Computed values

r2SCAN+rVV10 run on gaseous trimethylphosphine (PMe3), P atom (bonded to 3 C), isolated gas-phase molecule finished: bond length P-C = 1.84 Å